First-principles data

According to DFT (r2SCAN), NaEuPO4 in C2/m, No. 12 (remark: the magnetic order is undecided) has a magnetic moment of 1.0 μB per atom.
According to r²SCAN+rVV10, Sc2InCl5F2 in C2/m, No. 12 has a mean atomic volume of 24 Å3/atom.
According to DFT (r2SCAN), TaIrGe in P6_3mc, No. 186 (nonmagnetic calculation) has a mean atomic volume of 16 Å3/atom.
At the G0W0 with the Bethe-Salpeter equation (from r²SCAN) level, KVMoO6 in Cm, No. 8 shows a calculated optical gap E_opt from G_0W_0 plus the Bethe-Salpeter equation of 3.20 eV, a lowest direct excitonic transition energy from G₀W₀ and the Bethe–Salpeter equation of 3.25 eV and a calculated exciton binding energy E_b accounted for in the optical band gap of 1.71 eV.
According to r²SCAN+rVV10, chalcopyrite copper gallium disulfide has a formation enthalpy of -0.7 eV atom⁻¹.
According to r²SCAN+rVV10, NaAlTe2 in P-4m2, No. 115 has a formation enthalpy of -0.7 eV atom⁻¹.
According to DFT (PBE), Re3B in Cmcm has a density of 18.88 g/cm3, a signed distance to the hull of all other phases (positive above) of -22 meV atom⁻¹, a cohesive energy of 7.65 eV atom⁻¹ and a total DOS at the Fermi energy of 0.57 per eV per atom. In the lab, it shows a density of 19.66 g/cm³ (X-ray density).
According to PBEsol+DMFT at 600 K with a fixed double counting, Mn3Ni2Si in Fd-3m (double counting: fixed, kelvin: 600) has a relative DMFT spectral weight of the magnetic ions at the poorer gap edge (taken as 0 for no gap or a gap set by a wide band) of 0.0 %.
According to PBEsol against the same mixture, calcium monoaluminate (CaAl2O4) in P2_1/m, No. 11 (compare: mixture) has a PBEsol decomposition energy ΔE_decomp (compound minus competing-phase mixture) of -41 meV atom⁻¹.
At the r²SCAN+rVV10 level, MoOI3 in P4_2/mnm, No. 136 shows a formation enthalpy of -0.8 eV atom⁻¹.
At the r²SCAN+rVV10 level, Al2TeS2 in I41md shows a formation enthalpy of -1.0 eV atom⁻¹.
According to r²SCAN+rVV10, Hg3O2Cl2 in P2_1/c, No. 14 has a magnetic moment of 0.0 μB per atom.
At the DFT (r2SCAN) level, Ca6Ir2Ge in I4/mcm, No. 140 shows a formation enthalpy of -0.4 eV atom⁻¹.
At the DFT (r2SCAN) level, WNiBe in Cmcm, No. 63 shows a formation enthalpy of -0.2 eV atom⁻¹.
According to DFT (PBE), CeFe4B4 in P4_2/n, No. 86 has a magnetic moment of 0.0 μB per atom.
According to DFT (r2SCAN), LiNbO3-type magnesium metastannate has a mean atomic volume of 11 Å3/atom.
At the hybrid DFT (HSE06) level, trilithium niobate (Li3NbO4) in P6_3mc, No. 186 shows a calculated smallest direct gap of 7.03 eV.
At the DFT (r2SCAN) level, the (112) facet of HfCu2Si2 in I4/mmm, No. 139 shows a surface formation energy of 1.3 J m⁻².
At the DFT (PBE) level, BiVO4 in Ama2 shows a density of 5.64 g/cm3, a signed distance to the hull of all other phases (positive above) of 75 meV atom⁻¹ and a cohesive energy of 5.30 eV atom⁻¹. As measured, BiVO4 (pucherite, Pbcn) has a density of 6.57 g/cm³.
At the hybrid DFT (HSE06) level, SrHgO2 in R-3m, No. 166 shows a formation enthalpy of -1.7 eV atom⁻¹.
At the hybrid DFT (HSE06) level, mercurous oxide (Hg2O) in P-1, No. 2 shows a calculated energy band gap of 0.5 eV.
At the DFT (r2SCAN) level, mercury chromite (HgCr2O4) in Fd-3m, No. 227 shows a density of 7.47 g/cm3, a signed distance to the hull of all other phases (positive above) of 46 meV atom⁻¹ and a cohesive energy of 4.52 eV atom⁻¹. Measurements on it find a density of 7540 kg/m³ (cubic F).
At the DFT (r2SCAN) level, MoB3P5 in P3m1, No. 156 (nonmagnetic calculation) shows a formation enthalpy of -0.4 eV atom⁻¹.
According to DFT (r2SCAN), MgMn2As2 in Cm, No. 8 has a magnetic moment of 0.0 μB per atom.
According to DFT (r2SCAN), VFeB2 in Pmma, No. 51 has a formation enthalpy of -0.6 eV atom⁻¹.
According to DFT (r2SCAN), NiIrZnGa in R3m, No. 160 has a density of 12.49 g/cm3, a cohesive energy of 4.37 eV atom⁻¹ and a total DOS at the Fermi energy of 0.40 per eV per atom.
At the HSEsol level, ordered Ba0.5Sr0.5I2 in P2/m, No. 10 shows a calculated smallest direct gap of 4.52 eV, a calculated energy gap including spin-orbit interaction of 4.25 eV, a density of 4.09 g/cm3 and a signed distance to the hull of all other phases (positive above) of 46 meV atom⁻¹.
At the DFT (r2SCAN) level, Sr2Mn2As2O in Pccm, No. 49 shows a magnetic moment of 0.0 μB per atom.
According to hybrid DFT (HSE06), SiNF in P2_13, No. 198 has a calculated smallest direct gap of 5.31 eV.
According to an optimally tuned hybrid (PBE-based), LiRaF3 in Pm-3m, No. 221 has a SR exact-exchange weight from optimal tuning of 42.5 % and a WF spread Ω for the orbital used to tune the hybrid of 1.15 Å².
According to DFT (r2SCAN), ordered Cs0.75Rb0.25Sn in Cc, No. 9 has a mean atomic volume of 48 Å3/atom.
According to DFT (r2SCAN), NaHfI5 in C2/m, No. 12 has a magnetic moment of 0.0 μB per atom.